Calculations on an ultrathin sheet of Sb4Se5S with r2SCAN meta-GGA yield an electron affinity of 4.53 eV. With DFT (PBEsol), we obtain for a neutral In vacancy (site 1 of 3) in In3GaO6 [R3] (40-atom cell) a net spin moment of the cell of 2.999 μB and a largest spin moment on one atom of 0.375 μB. Calculations on the (100) face of AlSb (aluminium antimonide) [No. 63] (8.2 Å film) with DFT-LDA yield a work function of 4.81 eV. As measured, AlSb (zincblende, F-43m) has a work function of 4.86 eV. With HSE06@PBE, we obtain for the (11-20) surface of MgZnS2 [R3m] (7.8 Å film) a calculated band gap of 3.99 eV.